Computed values

gaseous ZrCpH, name: (cyclopentadienyl)hydridozirconium by PBE0-D3(BJ)//ωB97X-D3(BJ) (remark: the singlet is spin-contaminated, so the true gap is probably about twice this) → electronic energy of the singlet state with respect to the triplet state 0.15 eV
gaseous Ni(EtCp)2, name: bis(ethylcyclopentadienyl)nickel by B2GP-PLYP-D3(BJ)//ωB97X-D3(BJ) (remark: the singlet is spin-contaminated, so the true gap is probably about twice this) → electronic energy of the singlet state with respect to the triplet state 0.40 eV
gaseous Ti(NEt2)2, name: bis(diethylamido)titanium by B2GP-PLYP-D3(BJ)//ωB97X-D3(BJ) (remark: the singlet is spin-contaminated, so the true gap is probably about twice this) → electronic energy of the singlet state with respect to the triplet state 0.39 eV
gaseous MoOF⁺, triplet, cation of: fluorooxomolybdenum by ωB97M-V//ωB97X-D3(BJ) (remark: the singlet is spin-contaminated, so the true gap is probably about twice this) → electronic energy of the singlet state with respect to the triplet state 0.35 eV
gaseous TaO⁻, triplet, anion of: tantalum monoxide by r2SCAN-D4//ωB97X-D3(BJ) (remark: the singlet is spin-contaminated, so the true gap is probably about twice this) → electronic energy of the singlet state with respect to the triplet state 0.04 eV
gaseous TiCp2, name: bis(cyclopentadienyl)titanium by B2GP-PLYP-D3(BJ)//ωB97X-D3(BJ) (remark: the singlet is spin-contaminated, so the true gap is probably about twice this) → electronic energy of the singlet state with respect to the triplet state 0.27 eV
gaseous Ta(NMe2)2⁻, triplet, anion of: bis(dimethylamido)tantalum by ωB97M-V//ωB97X-D3(BJ) (remark: the singlet is spin-contaminated, so the true gap is probably about twice this) → electronic energy of the singlet state with respect to the triplet state 0.33 eV
gaseous MoCp(OH)2⁻, triplet, anion of: (cyclopentadienyl)dihydroxomolybdenum by B2GP-PLYP-D3(BJ)//ωB97X-D3(BJ) → electronic energy of the singlet state with respect to the triplet state 0.05 eV
gaseous OsOCl3⁺, triplet, cation of: trichlorooxoosmium by r2SCAN-D4//ωB97X-D3(BJ) (remark: the singlet is spin-contaminated, so the true gap is probably about twice this) → electronic energy of the singlet state with respect to the triplet state 0.18 eV
gaseous RhF4⁻, triplet, anion of: rhodium tetrafluoride by PBE0-D3(BJ)//ωB97X-D3(BJ) (remark: the singlet is spin-contaminated, so the true gap is probably about twice this) → electronic energy of the singlet state with respect to the triplet state 0.42 eV
gaseous TaCl2Br, name: bromodichlorotantalum by B2GP-PLYP-D3(BJ)//ωB97X-D3(BJ) (remark: the singlet is spin-contaminated, so the true gap may differ much; a ground state's spin is unsure) → electronic energy of the singlet state with respect to the triplet state 0.00 eV
gaseous MnO2⁺, triplet, cation of: manganese dioxide by r2SCAN-D4//ωB97X-D3(BJ) (remark: the singlet is spin-contaminated, so the true gap is probably about twice this; a ground state's spin is unsure) → electronic energy of the singlet state with respect to the triplet state 0.20 eV
gaseous CI⁻, triplet, anion of: iodomethylidyne radical by r2SCAN-D4//ωB97X-D3(BJ) (remark: the singlet is spin-contaminated, so the true gap is probably about twice this) → electronic energy of the singlet state with respect to the triplet state 0.34 eV
gaseous ReO(NH2), name: amidooxorhenium by r2SCAN-D4//ωB97X-D3(BJ) (remark: the singlet is spin-contaminated, so the true gap is probably about twice this) → electronic energy of the singlet state with respect to the triplet state 0.17 eV
gaseous NiHF, name: fluorohydridonickel by ωB97M-V//ωB97X-D3(BJ) (remark: the singlet is spin-contaminated, so the true gap is probably about twice this) → electronic energy of the singlet state with respect to the triplet state 0.58 eV
gaseous Ti(OMe)2, name: dimethoxotitanium by B2GP-PLYP-D3(BJ)//ωB97X-D3(BJ) (remark: the singlet is spin-contaminated, so the true gap is probably about twice this) → electronic energy of the singlet state with respect to the triplet state 0.37 eV